According to Meep, on r2SCAN, layered perovskite Sr2MoO4 has a wire-grid extinction ratio at 365 nm of 2.0 dB and a wire-grid transmittance at 365 nm of 90 %.

According to Meep, on r2SCAN, Ta10Al6B in P-31m has a wire-grid extinction ratio at 365 nm of 29.1 dB and a wire-grid transmittance at 365 nm of 66 %.

According to Meep, on r2SCAN, TiNb2C3 in No. 12 has a wire-grid extinction ratio at 365 nm of 50.3 dB and a wire-grid transmittance at 365 nm of 60 %.

At the Meep, on r2SCAN+U with the gap of HSE06 level, geikielite (MgTiO3) in R-3 shows a wire-grid extinction ratio at 365 nm of 0.0 dB and a wire-grid transmittance at 365 nm of 96 %.

At the Meep, on r2SCAN level, BaPt2 in Fd-3m shows a wire-grid extinction ratio at 365 nm of 25.7 dB and a wire-grid transmittance at 365 nm of 65 %.

At the Meep, on r2SCAN+U with the gap of HSE06 level, CaLaFeMoO6 in No. 7 shows a wire-grid extinction ratio at 365 nm of 2.7 dB and a wire-grid transmittance at 365 nm of 90 %.

At the Meep, on r2SCAN level, Sc3Te3Se in No. 214 shows a wire-grid extinction ratio at 365 nm of 21.0 dB and a wire-grid transmittance at 365 nm of 68 %.

At the Meep, on r2SCAN level, ZrSb in No. 63 shows a wire-grid extinction ratio at 365 nm of 32.7 dB and a wire-grid transmittance at 365 nm of 64 %.

According to Meep, on r2SCAN with the gap of G0W0@r2SCAN, LiTaO2 in No. 194 (gap: G0W0, wavelength: 365, period: 100, width: 30, height: 150) has a wire-grid extinction ratio at 365 nm of 8.5 dB and a wire-grid transmittance at 365 nm of 83 %.

At the Meep, on r2SCAN level, Ni3AlO6 in P-3m1 shows a wire-grid extinction ratio at 365 nm of 12.6 dB and a wire-grid transmittance at 365 nm of 69 %.

According to Meep, on r2SCAN with the gap of HSE06, Ca2LaRuO6 in No. 7 has a wire-grid extinction ratio at 365 nm of 3.5 dB and a wire-grid transmittance at 365 nm of 88 %.

At the Meep, on r2SCAN level, Ti3Mn in No. 71 shows a wire-grid extinction ratio at 365 nm of 37.5 dB and a wire-grid transmittance at 365 nm of 66 %.

At the Meep, on r2SCAN with the gap of HSE06 level, Ba2CoO4 in No. 62 shows a wire-grid extinction ratio at 365 nm of 2.3 dB and a wire-grid transmittance at 365 nm of 90 %.

According to Meep, on r2SCAN with the gap of HSE06, MnPt2Se6 in No. 162 has a wire-grid extinction ratio at 365 nm of 27.4 dB and a wire-grid transmittance at 365 nm of 65 %.

According to Meep, on r2SCAN, Ti3AsN in Cmcm has a wire-grid extinction ratio at 365 nm of 22.1 dB and a wire-grid transmittance at 365 nm of 65 %.

According to Meep, on r2SCAN, ZnSn2 in No. 140 has a wire-grid extinction ratio at 365 nm of 29.8 dB and a wire-grid transmittance at 365 nm of 87 %.

At the Meep, on r2SCAN level, HfAl4C4 in No. 164 shows a wire-grid extinction ratio at 365 nm of 6.7 dB and a wire-grid transmittance at 365 nm of 84 %.

According to Meep, on r2SCAN, Cd6SbO8 in No. 225 has a wire-grid extinction ratio at 365 nm of 0.7 dB and a wire-grid transmittance at 365 nm of 94 %.

At the Meep, on r2SCAN level, MgHgIn in P-62m shows a wire-grid extinction ratio at 365 nm of 26.2 dB and a wire-grid transmittance at 365 nm of 82 %.

At the Meep, on r2SCAN level, Y3TiN4 in No. 65 shows a wire-grid extinction ratio at 365 nm of 15.1 dB and a wire-grid transmittance at 365 nm of 71 %.

At the Meep, on PBEsol level, WC-type hafnium monosulfide (gap: HSE06, wavelength: 365, period: 100, width: 30, height: 150) shows a wire-grid extinction ratio at 365 nm of 29.7 dB and a wire-grid transmittance at 365 nm of 65 %.

At the Meep, on r2SCAN level, NaCa2OsO6 in No. 14 shows a wire-grid extinction ratio at 365 nm of 16.8 dB and a wire-grid transmittance at 365 nm of 63 %.

According to Meep, on r2SCAN, Sm5Ru2 in No. 15 has a wire-grid extinction ratio at 365 nm of 30.3 dB and a wire-grid transmittance at 365 nm of 68 %.

According to Meep, on r2SCAN+rVV10, BeCdSn2As4 in I-42m (gap: own, wavelength: 365, period: 100, width: 30, height: 150) has a wire-grid extinction ratio at 365 nm of 33.8 dB and a wire-grid transmittance at 365 nm of 60 %.

According to Meep, on r2SCAN, CaGdO2 in R-3m has a wire-grid extinction ratio at 365 nm of 0.2 dB and a wire-grid transmittance at 365 nm of 63 %.

According to Meep, on r2SCAN+rVV10, Ca2InN in Cmcm has a wire-grid extinction ratio at 365 nm of 20.4 dB and a wire-grid transmittance at 365 nm of 64 %.

At the Meep, on r2SCAN level, cubic nickel diselenide (gap: own, wavelength: 365, period: 100, width: 30, height: 150) shows a wire-grid extinction ratio at 365 nm of 25.9 dB and a wire-grid transmittance at 365 nm of 66 %.

According to Meep, on r2SCAN, hafnium digermanide in No. 63 has a wire-grid extinction ratio at 365 nm of 38.5 dB and a wire-grid transmittance at 365 nm of 64 %.

At the Meep, on r2SCAN level, Ti4TaIr in C2/m shows a wire-grid extinction ratio at 365 nm of 34.5 dB and a wire-grid transmittance at 365 nm of 65 %.

According to Meep, on r2SCAN with the gap of HSE06, MnTi2S6 in C2/m has a wire-grid extinction ratio at 365 nm of 16.9 dB and a wire-grid transmittance at 365 nm of 70 %.

According to Meep, on r2SCAN, Sr2Pd4Sn3 in No. 189 (gap: HSE06, wavelength: 365, period: 100, width: 30, height: 150) has a wire-grid extinction ratio at 365 nm of 17.4 dB and a wire-grid transmittance at 365 nm of 63 %.

According to Meep, on r2SCAN+rVV10, Tl5Hg2Te5 in No. 12 has a wire-grid extinction ratio at 365 nm of 34.3 dB and a wire-grid transmittance at 365 nm of 64 %.